Computed values

Sr2ZnN2 (space group I4/mmm) (ion: Li, by: interstitial, directions: 1) was studied in a search for hops corrected in HSE06 (with a learned potential, which alone relaxed some or all structures), where its HSE06-calculated migration energy Em of Li_i along the easiest route equals 0.797 eV.
Within DFT-r2SCAN, K2MnP2 (space group Ibam) is found to have a formation enthalpy of -0.52 eV atom⁻¹.
ZnBaO₂ (space group P3₁21) was studied in an optimally tuned hybrid with spin-orbit coupling, where its computed Eg equals 4.69 eV.
AgTaWO6 (space group R3) was studied in r²SCAN+rVV10, where its formation enthalpy equals -2.27 eV atom⁻¹.
Within r²SCAN+rVV10, B at an interstitial site in PrNaSe₂ (space group R3̄m) (remark: 4f moments left out) is found to have a binding energy of an extra boron atom to the host lattice of -4.02 eV, a partial atomic volume of a single added B atom of 3.9 Å^3 and a Δμ_tot of the cell upon incorporation of a single B atom of 1 Bohr magnetons.
Within DFT-r2SCAN, the neutral Rh vacancy in Rh₆VTi₅ (space group Immm) (Rh-rich) is found to have a formation energy of 2.67 eV.
ZnTi₆Sb (space group P6̄m2) was studied in DFT-PBEsol, where its magnetic moment per atom equals 0.00 μB per atom.
Within r²SCANh, NbNaN₂ (space group R3̄m) is found to have an atomic volume of 11.8 Å^3/atom.
Ba8Zn15BeO24 (space group Fmm2) was studied in r²SCANh, where its formation enthalpy equals -2.08 eV atom⁻¹.
Within DFT-r2SCAN, a (001)-oriented surface of Ni₂Fe₃ (space group P4/mmm) is found to have a surface energy γ of 2.50 J/m².
Within RPBE, a (110)-oriented surface of Fe₄LuGe₂ (space group Pnnm) is found to have a RPBE adsorption energy of COOH of -1.40 eV, a RPBE adsorption energy of HCOO of -3.05 eV and a DFT-RPBE adsorption energy of COOH relative to that of HCOO of 1.644 eV.
Within r²SCAN+D4, LaCCl (space group C2/m) is found to have a magnetic moment per atom of 0.00 μB per atom.